wulfenite (PbMoO4), r2SCAN-optimized structure
functional: r²SCAN with independent particles and HSE06's gap
electronic contribution to the dielectric constant: 5.13

bismutocolumbite (BiNbO4), using the r2SCAN-rVV10 relaxed structure
functional: DFT (r2SCAN)
electronic contribution to the dielectric constant: 5.64